DFT results

When Ru(cymene)(chd) adsorbed on Ru(10-15) precovered with 5.9 O per nm² (1.69 nm² cell, chd: 1,3-cyclohexadiene, cymene: p-cymene) is calculated with RPBE//rev-vdW-DF2 (remark: the same calculation in rev-vdW-DF2 missed its lab check on clean surfaces; the layer rearranges into a higher form than its reference, and a lower one may exist; an adsorbate's ring lies on the surface, and has nearly left its metal; an adsorbed state may be short-lived; it may split as it lands; the search may have missed a lower arrangement of the layer), the adsorption energy (negative if bound) is 0.84 eV. We ran HSE06 on r2SCAN geometries on a Ga atom (neighbours O at 1.85, 1.91, 1.96 and 2.14 Å; nearest metal Ga at 2.79 Å; 1.73 Å from the defect) with the most spin in its sphere at an O vacancy (charge +1; the missing O was bonded to 2 Ga and 1 Zn; nearest metals Ga at 1.7 Å, Zn at 2.3 Å, Ga at 3.1 Å, Ga at 3.3 Å and Ga at 3.4 Å) in a-Ga-Zn-O (cation ratio Ga:Zn = 2:1) (remark: not checked against measurements; a learned potential made the glass; it may ionize in a larger cell; this method's Ga and In couplings were 30 to 70% too small in two measured radicals; the isotropic part lacks core polarization; this form is never the stable one in HSE06) and found that its isotropic ⁶⁹Ga hyperfine coupling is 3081 MHz, its principal ⁶⁹Ga hyperfine value (smallest in size) is 3017 MHz, its principal ⁶⁹Ga hyperfine value (middle in size) is 3018 MHz and its principal ⁶⁹Ga hyperfine value (largest in size) is 3209 MHz. When the reaction O-H* + O-InMe2* → (O)2InMe* + CH4 (later ligand exchange; following O-H* + InMe3 → O-InMe2* + CH4; the grafted In is bonded to two O of the surface) on hydroxylated m-HfO2(001) surface with 7.6 nm⁻² of bridging OH (in-plane supercell area of 1.06 nm²) is calculated with transition-state theory on rev-vdW-DF2//r2SCAN+rVV10 (remark: r2SCAN+rVV10 missed its lab check on barriers), the log10 of the rate constant of crossing the barrier in s⁻¹ (100 °C) is 0.8, the log10 of the rate constant of crossing the barrier in s⁻¹ (200 °C) is 3.6, the log10 of the rate constant of crossing the barrier in s⁻¹ (300 °C) is 5.4 and the log10 of the rate constant of crossing the barrier in s⁻¹ (400 °C) is 6.7. We ran HSE06 on r2SCAN+rVV10 geometries on Li+Ta co-substituted rocksalt GaN (cation-site fractions: 16.7% Li, 16.7% Ta) (stress-free, Ga32Li8Ta8N48 SQS supercell, one configuration) (remark: not checked against measurements) and found that its highest filled level relative to the wurtzite phase's (aligned at the anions) is -1.04 eV and its lowest empty level relative to the wurtzite phase's (aligned at the anions) is 0.23 eV.